Vanadium (V, which isn't a vacancy) on Si's site next to interstitial H in 4H-SiC (P63mc) (4H polytype, charge 0, spin 1, on the quasi-cubic site of Si, about Cs symmetry, nucleus: Si with 4 C at 1.84 to 1.93 Å, 2.73 Å from the atom with the most spin, mean of 2 alike) was studied in DD-PBE0 on HSE06 geometries (remark: the isotropic part lacks core polarization), where its ²⁹Si isotropic hyperfine coupling constant equals -19.5 MHz and its axial component b of the ²⁹Si hyperfine tensor (A∥ = a + 2b) equals -0.89 MHz.
A substitutional Co impurity at the Si site (Co$_{\mathrm{Si}}$) in zinc blende SiGe (an ordered alloy, charge -1, spin 1, about Cs symmetry, nucleus: Si with 4 Ge at 2.41 to 2.42 Å, 3.85 Å from the atom with the most spin, mean of 2 alike) was studied in r²SCAN on HSE06 geometries (remark: the isotropic part lacks core polarization), where its ²⁹Si isotropic hyperfine coupling constant equals 4.09 MHz and its axial component b of the ²⁹Si hyperfine tensor (A∥ = a + 2b) equals 1.06 MHz.
Within DFT-HSE06, the Mg–C complex (Mg$_{\mathrm{Si}}$–C$_{\mathrm{N}}$) in β-silicon nitride (charge 0, spin 1/2, on the N site with 3 Si at a mean 1.73 Å, about C1 symmetry, nucleus: Si with 3 N at 1.71 to 1.73 Å and 1 C at 1.91 Å, 1.91 Å from the atom with the most spin, the lower in isotropic coupling's size of 2 such) (remark: the isotropic part lacks core polarization) is found to have a ²⁹Si isotropic hyperfine coupling constant of 16.2 MHz and an axial component b of the ²⁹Si hyperfine tensor (A∥ = a + 2b) of -2.07 MHz.
The Ni–Zn complex (Ni$_{\mathrm{i}}$–Zn$_{\mathrm{Si}}$) in Si (silicon) (charge 0, spin 1, about C3v symmetry, nucleus: Si with 4 Si at 2.36 Å, 5.99 Å from the atom with the most spin, mean of 6 alike) was studied in DD-PBE0 on HSE06 geometries (remark: the ground state is unsure; the isotropic part lacks core polarization), where its ²⁹Si isotropic hyperfine coupling constant equals -6.54 MHz and its axial component b of the ²⁹Si hyperfine tensor (A∥ = a + 2b) equals -1.61 MHz.
Within PBEsol on HSE06 geometries, the Ti–Al complex (Ti$_{\mathrm{Hf}}$–Al$_{\mathrm{Si}}$) in HfSiO$_4$ (hafnium silicate) (I4$_1$/amd, tetragonal) (charge +1, spin 1, about C1 symmetry, nucleus: Si with 4 O at 1.60 to 1.65 Å, 3.47 Å from the atom with the most spin) (remark: the isotropic part lacks core polarization) is found to have a ²⁹Si isotropic hyperfine coupling constant of 7.20 MHz and an axial component b of the ²⁹Si hyperfine tensor (A∥ = a + 2b) of 0.26 MHz.
Within r²SCAN on HSE06 geometries, the Zr–B complex (Zr$_{\mathrm{Si}}$–B$_{\mathrm{Si}}$) in alpha-quartz silica (P3$_2$21, trigonal) (charge 0, spin 1/2, about C1 symmetry, nucleus: Si with 4 O at 1.60 to 1.62 Å, 3.32 Å from the atom with the most spin) (remark: the isotropic part lacks core polarization) is found to have a ²⁹Si isotropic hyperfine coupling constant of 0.86 MHz and an axial component b of the ²⁹Si hyperfine tensor (A∥ = a + 2b) of -0.31 MHz.
The H–La complex (H$_{\mathrm{i}}$–La$_{\mathrm{Zr}}$) in zircon-type ZrSiO$_4$ (charge +1, spin 1/2, about C1 symmetry, nucleus: Si with 4 O at 1.60 to 1.68 Å, 1.68 Å from the atom with the most spin) was studied in r²SCAN on HSE06 geometries (remark: this charge is never the stable one; the isotropic part lacks core polarization), where its ²⁹Si isotropic hyperfine coupling constant equals 17.6 MHz and its axial component b of the ²⁹Si hyperfine tensor (A∥ = a + 2b) equals -0.49 MHz.